Compound	System	Method	Remark	Result
baddeleyite-type HfO2	vacancy-mediated tin diffusion on the hafnium sublattice, path: the lowest for long-range travel along one line, charge -4	DFT (r2SCAN)	not checked against measurements	migration barrier Em 2.85 eV
InGaZnO4 in a low-density amorphous state at 5.24 g/cm³	Zn atom (bonded to 4 O; 3.61 Å from the defect) at interstitial H (charge -1; as a hydroxyl; nearest metals Zn at 2.6 Å, In at 2.7 Å, In at 2.7 Å, Ga at 3.0 Å and Ga at 3.3 Å)	HSE06 on r2SCAN geometries	such values missed their lab check; a learned potential made the glass; metals trap two of the electrons, and in HSE06 such forms are almost never as stable as charge +1; includes a lasting rearrangement of the glass	C_Q (e²qQ/h) of ⁶⁷Zn 18.1 MHz